Calculated properties

Ca2Pt3ZnGa4 in P-4m2 by DFT-r2SCAN => ε′(633 nm) -14, imaginary dielectric function ε2(633 nm) 13
MgHf2 in I4/mmm by DFT-r2SCAN => ε′(633 nm) 3.3, imaginary dielectric function ε2(633 nm) 25
HfZr2As3 in Immm by DFT-r2SCAN => ε′(633 nm) 1.8, imaginary dielectric function ε2(633 nm) 9.5
Pt₂Mg₄GeSi in P6̄m2, hexagonal by DFT-r2SCAN => ε′(633 nm) 6.9, imaginary dielectric function ε2(633 nm) 19
CaPd2As2 in P4/nmm by DFT-r2SCAN => ε′(633 nm) -8.9, imaginary dielectric function ε2(633 nm) 9.5
HoAuPb in F-43m by DFT-r2SCAN => ε′(633 nm) 13, imaginary dielectric function ε2(633 nm) 32
Ga₂PtPd₅ in Pbam, orthorhombic by DFT-r2SCAN => ε′(633 nm) -0.07, imaginary dielectric function ε2(633 nm) 35
Sn₂Zn₂Ba in I4/mmm, tetragonal by DFT-r2SCAN => ε′(633 nm) 3.7, imaginary dielectric function ε2(633 nm) 25
Al₄InAu₃Y₂ in P4̄m2, tetragonal by DFT-r2SCAN => ε′(633 nm) 2.0, imaginary dielectric function ε2(633 nm) 15
AgIrY₄ in F4̄3m, cubic by DFT-r2SCAN => ε′(633 nm) 2.5, imaginary dielectric function ε2(633 nm) 20
AlCo₂La in P6₃/mmc, hexagonal by DFT-r2SCAN => ε′(633 nm) -6.7, imaginary dielectric function ε2(633 nm) 17
BiTi₅ in P6̄2m, hexagonal by DFT-r2SCAN => ε′(633 nm) 0.02, imaginary dielectric function ε2(633 nm) 25
AgRhSrAs in P4/nmm, tetragonal by DFT-r2SCAN => ε′(633 nm) -3.3, imaginary dielectric function ε2(633 nm) 9.5
hexagonal magnesium diboride by DFT-r2SCAN => ε′(633 nm) -4.7, imaginary dielectric function ε2(633 nm) 3.5
PaAs in Fm3̄m, cubic by DFT-r2SCAN => ε′(633 nm) 3.7, imaginary dielectric function ε2(633 nm) 5.5
Pd₃CaGe in P4mm, tetragonal by DFT-r2SCAN => ε′(633 nm) -5.7, imaginary dielectric function ε2(633 nm) 21
NbV2Sn in P4/mmm by DFT-r2SCAN => ε′(633 nm) 8.5, imaginary dielectric function ε2(633 nm) 29
Ca2Rh3PdGa4 in P-4m2 by DFT-r2SCAN => ε′(633 nm) -9.3, imaginary dielectric function ε2(633 nm) 16
ZnCaSb₂ in Pnma, orthorhombic by r2SCAN+rVV10 => ε′(633 nm) 9.5, imaginary dielectric function ε2(633 nm) 8.8
Heusler Ru2MnSi in Fm-3m by DFT-r2SCAN => ε′(633 nm) 14, imaginary dielectric function ε2(633 nm) 25
Pd₆Ba₂GeB in R3̄m, rhombohedral by DFT-r2SCAN => ε′(633 nm) 4.9, imaginary dielectric function ε2(633 nm) 20
Zn₅Ba₂Ge₃ in Ibam, orthorhombic by DFT-r2SCAN => ε′(633 nm) 6.0, imaginary dielectric function ε2(633 nm) 19
Al₂Cr in Cmcm, orthorhombic by DFT-r2SCAN => ε′(633 nm) 7.3, imaginary dielectric function ε2(633 nm) 23
PtMo₂ in I4₁/amd, tetragonal by DFT-r2SCAN => ε′(633 nm) -10, imaginary dielectric function ε2(633 nm) 32
Cu₆RhLi in P6̄m2, hexagonal by DFT-r2SCAN => ε′(633 nm) -7.5, imaginary dielectric function ε2(633 nm) 23
LaPdAgGe2 in I-4m2 by DFT-r2SCAN => ε′(633 nm) 0.62, imaginary dielectric function ε2(633 nm) 13
shandite-type Pb₂Pd₃S₂ by DFT-r2SCAN => ε′(633 nm) 2.1, imaginary dielectric function ε2(633 nm) 16
Fe₃SrSi₂ in P6₃/mmc, hexagonal by DFT-r2SCAN => ε′(633 nm) -3.6, imaginary dielectric function ε2(633 nm) 11
Zr3NiRhCuAl3 in P-6 by DFT-r2SCAN => ε′(633 nm) -0.56, imaginary dielectric function ε2(633 nm) 26
SnLaSe in P4/nmm, tetragonal by r2SCAN+rVV10 => ε′(633 nm) 3.9, imaginary dielectric function ε2(633 nm) 4.0
LaZrNbN3 in P21/m by DFT-r2SCAN => ε′(633 nm) 6.0, imaginary dielectric function ε2(633 nm) 9.2
MgPtSn2 in P21/m by DFT-r2SCAN => ε′(633 nm) -4.0, imaginary dielectric function ε2(633 nm) 26